formula & space group & case & functional & remark & result \\
\hline
cubic CaSiO3 perovskite & Pm-3m & Co substituting for Ca, 25% Co & HSE06 & doubtful: the cell's symmetry or starting geometry may have kept it from a lower structure & cell length a 3.550 Å; average distance from the dopant site to its 12 nearest neighbors 2.498 Å; relative change in volume per atom -1.467 % \\
SnZr$_{2}$HfSe$_{8}$ & P$\bar{3}$m1, No. 164 & $\mathrm{Nb_{Hf}}$, 1-in-4 replacement & r2SCAN & doubtful & total spin magnetic moment of the cell 1 μB \\
Ni$_{8}$Ru(1 1 0) slab & I4/mmm, No. 139 & d$_{slab}$ = 10.5 Å & HSE06 & - & calculated band gap E$_{g}$ 0.0 eV \\
BiAs$_{3}$S$_{6}$ & P2$_{1}$/m, No. 11 & 2D sheet, layer count 1 & PET-OMAD-S+D3(BJ) (machine-learned potential) & - & formation energy per atom -0.2 eV per atom \\
AuIrV$_{6}$ & Pm$\bar{3}$, No. 200 & - & r2SCAN+SOC & - & calculated band gap E$_{g}$ 0.0 eV \\
lead iron tantalate(1 0 0) slab & I4/m, No. 87 & d$_{slab}$ = 8.4 Å & HSE06 & not the ground state & E$_{vac}$ − E$_{CBM}$ 3.9 eV \\
LaRhNiSnSb & P4/nmm & neutral Rh-on-Sb antisite, 30-atom cell, from the pure elements & AM05 & doubtful: it includes the strain energy of another functional's geometry & E$_{f}$ 2.8 eV \\
Sn$_{2}$TiS$_{6}$ & P$\bar{3}$1m, No. 162 & - & HSE06+D3 & - & calculated minimum direct energy gap 1.246 eV \\